formula, case, functional, remark, number of s electrons gained within the atom's sphere on introducing the defect
amorphous InGaZnO_x (In/Ga/Zn molar ratio 1/2/1), "Zn atom (with a share of the trapped electrons; neighbours O at 1.94, 2.01 and 2.02 Å; nearest metal Ga at 2.44 Å; 1.58 Å from the defect) at an O vacancy holding one H (charge -1; as H on metal; the missing O was bonded to 2 In and 1 Ga; nearest metals Zn at 1.6 Å, Ga at 1.7 Å, In at 2.3 Å, In at 2.5 Å and In at 3.7 Å)", DFT-r2SCAN, "a learned potential made the glass; metals trap two of the electrons, and in HSE06 such forms are almost never as stable as charge +1", 0.07